1. WAl in I41/amd, no. 141: optB88-vdW (remark: doubtful: it includes the strain energy of another functional's geometry) E − E(P4/nmm) 80.84 meV/atom
2. HfW2N in Cmmm, no. 65: DFT (LDA) volume per atom 14.0 Å³/atom
3. zircon-type ZrSiO4, ε_biax = +3% in the (110) plane: r²SCAN+D3(BJ) lowest optical phonon frequency at Γ (imaginary shown as negative) 150.0 cm^-1, average ε∞ 3.929, n_avg (long-wavelength limit, mean over directions) 1.982; vs experiment: unstrained ZrSiO4 (zircon, I41/amd): electronic permittivity = 3.84 (above 10^12 Hz), refractive index = 1.93 (at 589 nm, single value listed)
4. Zn3Al2 in I4/mmm: PET-OMAD-S (machine-learned potential) formation enthalpy 0.03 eV/atom
5. Ti2SiPTe2 in P-4m2, on the lattice of Hf2SiPTe2: rVV10 (remark: doubtful; without LO-TO splitting) highest-frequency Γ mode without LO–TO splitting 347 cm^-1
6. K2TaNbO6 in R3m, no. 160: DFT (LDA) calculated electronic band gap 1.92 eV; vs experiment: KTa0.5Nb0.5O3 (alloy): band gap = 3.6 eV
7. Zr2ZnIn in Cmmm, no. 65: hybrid DFT (HSE06) calculated electronic band gap 0.00 eV
8. Zr4PdAu in I422, no. 97, at the lattice parameters of Zr4PdCu: hybrid DFT (HSE06) density of states N(E) averaged over approximately EF ± 0.2 eV 0.708 states/eV per atom
9. Ga4PAs3 in Pm, no. 6: DFT-PBEsol vt (polycrystal) 2.980 km s⁻¹, Debye temperature from elastic constants 351.4 K
10. V3Al in P4/mmm, no. 123: hybrid DFT (HSE06) density of states N(E) averaged over approximately EF ± 0.2 eV 0.549 states/eV per atom, Fermi-surface average of vF 3.305 10⁵ m/s
11. HfRu2In in Fm-3m, no. 225: DFT (r2SCAN) electrical resistivity at 300 K 29.5 micro-ohm cm
12. HfZrSnS6 in P312, no. 149: rVV10 Hill-averaged shear modulus GH 19.79 GPa, aggregate Young's modulus Y (VRH) 50.23 GPa, elastic modulus C11 114.0 GPa, elastic modulus C12 33.17 GPa, elastic modulus C13 12.81 GPa
13. zinc-blende beryllium sulfide, ε_biax = -1% in the (110) plane: QSGW calculated electronic band gap 4.86 eV; vs experiment: unstrained BeS (F-43m): band gap = 5.5 eV
14. cobalt monogermanide in Pnma, no. 62, (010) in-plane biaxial strain of -3%, no out-of-plane cell relaxation: DFT (r2SCAN) mean nearest-neighbour distance 2.279 angstrom, shortest Co–neighbor distance in the first coordination shell 2.279 angstrom, distance from cobalt to the furthest atom in its first coordination sphere 2.391 angstrom
15. Cs2AuI in R-3m, no. 166: DFT-PBEsol elastic modulus C33 12.75 GPa, elastic modulus C44 8.24 GPa, Poisson's ratio (Voigt–Reuss–Hill average) 0.301, polycrystalline P-wave velocity 1.806 km s⁻¹, vt (polycrystal) 0.963 km s⁻¹, Debye temperature from elastic constants 86.65 K
16. K3Li3P2 in R-3m: r²SCAN+D4 volume per atom 26.4 Å³/atom